Calculated properties

When WMo2CrC4 (tungsten molybdenum chromium carbide) (Pmm2) (Pmm2 ordering, 44% unlike pairs) is calculated with LDA, the near-Fermi-level density of states (DOS, window half-width ≈ 0.4 eV) is 0.261 states/eV per atom.

We ran MACE-MPA-0 (machine-learned potential) on the Ta-Ti-Co compound TaTiCo2 (P21/m) (remark: without LO-TO splitting) and found that its top zone-centre optical mode is 237 1/cm.

When InGa3Al3As7 (indium gallium aluminum arsenide) (R3m) (-0.75% equibiaxial strain in (0001)) is calculated with PET-OMat-S+D3(BJ) (machine-learned potential), the total energy per atom referenced to zero strain is 1.250 meV/atom and the average in-plane stress (tensile positive) is -1.136 GPa.

We ran PET-OMat-S (machine-learned potential) on CaIrP (calcium iridium phosphide) (Pmc21) and found that its bulk modulus B_0 is 96 GPa.

When the Fe-Rh-Pd compound FeRhPd2 (P4/mmm) is calculated with WC, the net magnetization is 1.11 Bohr magnetons per atom.

When Ga3Al2AsNP3 (C2221) (+1.5% equibiaxial strain in (001)) is calculated with PET-MAD-S 1.6 (machine-learned potential), the total energy per atom referenced to zero strain is 3.820 meV/atom and the average in-plane stress (tensile positive) is 2.158 GPa.

We ran LDA on NO2 (P-1) and found that its electron effective mass is 2.18 m_e.

When HgMnTe2 (mercury manganese telluride) (P3m1) (in the HgZnTe2 lattice) is calculated with HSE06, the highest spin moment of any atom is 4.471 μ_B.